Computed values

[r2SCAN+rVV10] K3GeTe3 (space group C2/c): shear modulus = 10 GPa, Young's modulus = 24 GPa
[DFT (r2SCAN)] Fe2USi2 (space group I4/mmm): mean energy of a set of vacancies = 2.30 eV
[DFT (r2SCAN)] Al2RuCo (space group P4/mmm) (remark: the magnetic order is undecided): net magnetic moment = 0.00 μB per atom
[DFT (r2SCAN)] Bi4CdO8 (space group P-1): bulk modulus = 66 GPa